compound & system & functional & remark & result \\
\hline
HI adsorbed on α-cristobalite SiO2(101) with 2.4 OSiMe3 and 2.4 OH per nm² & coverage 0.61 per nm², intact & HSE06-D3//r2SCAN+rVV10 & not checked against measurements; one of several forms of this termination & adsorption energy (negative if bound) -0.46 eV \\
HfCp2Cl2 adsorbed on Si(100)-(2×1), with one Cl on each dimer atom & coverage 0.85 per nm², intact & rev-vdW-DF2//r2SCAN+rVV10 & not checked against measurements & adsorption energy (negative if bound) -0.50 eV \\
MoO$_{2}$Br$_{2}$ adsorbed on Mo(110) already carrying 10.7 H adatoms per square nanometre & 1.12 nm² surface supercell & RPBE//rev-vdW-DF2 & the same calculation in rev-vdW-DF2 missed its lab check on clean surfaces; it may split as it lands & adsorption energy E$_{ads}$ (negative = bound) -2.34 eV; ΔΔE_ads vs. clean surface (positive = weaker binding) 0.96 eV \\
MgCp2 adsorbed on hydroxylated monoclinic ZrO2(-111), with 4.5 bridging OH per nm² & molecular adsorbate, areal density 0.75 nm⁻² & HSE06-D3//r2SCAN+rVV10 & not checked against measurements; partly dissociated, with a bond stretched by over 18%; a bond of the surface opens & adsorption energy (negative if bound) -2.02 eV \\